A surface Ir atom (bonded to 9 Ir, and to Cl of the adsorbate; 1.2 Å below the adsorbate-free surface's top heavy atom) beside adsorbed atomic Cl on Ir(111) with a quarter monolayer of O adsorbed at fcc hollows in a (2×2) pattern (coverage 0.98 per nm²) was studied in r2SCAN ΔSCF on r2SCAN+rVV10 geometries, where its Ir 4f7/2 BE (vs. EF, one-point calibration to experiment) equals 60.57 eV, its Ir 4f7/2 CLS relative to the substrate component equals -0.24 eV, its Ir 4f7/2 initial-state shift vs. the substrate line equals -0.29 eV and its final-state contribution to the Ir 4f7/2 core-level shift relative to the substrate peak equals 0.05 eV.
An Ir atom (bonded to 9 C) of gaseous (1,5-cyclooctadiene)(ethylcyclopentadienyl)iridium (Ir(EtCp)(cod)) (isolated molecule) was studied in RPBE ΔSCF on r2SCAN+rVV10 geometries (remark: its lab check passed, but lacked some of these elements; its calibration, in a metal, may not carry over; less sure for a transition metal in a compound), where its Ir 4f7/2 binding energy (referenced to the vacuum level, calibrated to one measured line) equals 66.40 eV.